Calculated properties

Crystal  Case  Theory  Remark  Result
gas-phase reaction SiH3(NCO) → SiH3 + NCO  -  CCSD(T)//PBE0-D3(BJ)  not checked against measurements  enthalpy of bond dissociation at 298 K 479.8 kJ mol⁻¹
gas-phase reaction Hf(OH)4 → Hf(OH)3 + OH  -  PBE0-D3(BJ)  not checked against measurements  enthalpy of bond dissociation at 298 K 521.2 kJ mol⁻¹; reaction entropy at 298 K and 1 bar 128 J/(mol K)
gas-phase reaction TeMe(iBu) → TeMe + iBu  -  CCSD(T)//PBE0-D3(BJ)  spin-orbit coupling is treated only roughly  enthalpy of bond dissociation at 298 K 220.2 kJ mol⁻¹
gas-phase reaction Te(CF3)2 → Te(CF3) + CF3  -  CCSD(T)//PBE0-D3(BJ)  spin-orbit coupling is treated only roughly  enthalpy of bond dissociation at 298 K 210.6 kJ mol⁻¹
gas-phase reaction SeMe(hmds) → SeMe + hmds  hmds: bis(trimethylsilyl)amido  ωB97M-V//PBE0-D3(BJ)  not checked against measurements  enthalpy of bond dissociation at 298 K 257.4 kJ mol⁻¹; G(products) − G(reactants) at 298 K and 1 bar 198 kJ mol⁻¹; G(products) − G(reactants) at 500 K and 1 bar 158 kJ mol⁻¹; G(products) − G(reactants) at 700 K and 1 bar 119 kJ mol⁻¹
gas-phase reaction TiCl3(dmae) → TiCl3 + dmae  dmae: 2-dimethylaminoethoxo  r²SCAN-D4//PBE0-D3(BJ)  not checked against measurements  enthalpy of bond dissociation at 298 K 416.8 kJ mol⁻¹
gas-phase reaction GaMe2(NCO) → GaMe2 + NCO  -  ωB97M(2)//PBE0-D3(BJ)  not checked against measurements  enthalpy of bond dissociation at 298 K 461.9 kJ mol⁻¹
gas-phase reaction NiMe2(cod) → NiMe2 + cod  cod: 1,5-cyclooctadiene  ωB97M-V//PBE0-D3(BJ)  not checked against measurements; unsure, as CCSD(T) disagrees; a ground state's spin is unsure  enthalpy of bond dissociation at 298 K 140.9 kJ mol⁻¹; G(products) − G(reactants) at 298 K and 1 bar 74 kJ mol⁻¹; G(products) − G(reactants) at 500 K and 1 bar 30 kJ mol⁻¹; G(products) − G(reactants) at 700 K and 1 bar -12 kJ mol⁻¹
gas-phase reaction WF6(thf) → WF6 + THF  thf: tetrahydrofuran  ωB97M(2)//PBE0-D3(BJ)  this method missed its lab check  enthalpy of bond dissociation at 298 K 22.9 kJ mol⁻¹
the gas-phase reaction Sb(CF3)3 → Sb(CF3)2 + CF3  -  r²SCAN-D4//PBE0-D3(BJ)  -  enthalpy of bond dissociation at 298 K 210.4 kJ mol⁻¹
gas-phase reaction Ti(C5Me5)Et3 → Ti(C5Me5)Et2 + Et  -  r²SCAN-D4//PBE0-D3(BJ)  -  enthalpy of bond dissociation at 298 K 195.9 kJ mol⁻¹
gas-phase reaction PbBr3 → PbBr2 + Br  -  r²SCAN-D4//PBE0-D3(BJ)  -  enthalpy of bond dissociation at 298 K 102.1 kJ mol⁻¹
gas-phase reaction InBr3(py) → InBr3 + pyridine  py: pyridine  ωB97M(2)//PBE0-D3(BJ)  this method missed its lab check  enthalpy of bond dissociation at 298 K 132.0 kJ mol⁻¹
gas-phase reaction BF3(AsH3) → BF3 + AsH3  -  PBE0-D3(BJ)  this method missed its lab check; a ligand is only loosely held  enthalpy of bond dissociation at 298 K 7.5 kJ mol⁻¹; reaction entropy at 298 K and 1 bar 102 J/(mol K)
gas-phase reaction NbF4Br → NbF4 + Br  -  r²SCAN-D4//PBE0-D3(BJ)  not checked against measurements  enthalpy of bond dissociation at 298 K 311.1 kJ mol⁻¹
the gas-phase reaction ReO3(OMe) → ReO3 + OMe  -  ωB97M(2)//PBE0-D3(BJ)  not checked against measurements  enthalpy of bond dissociation at 298 K 403.6 kJ mol⁻¹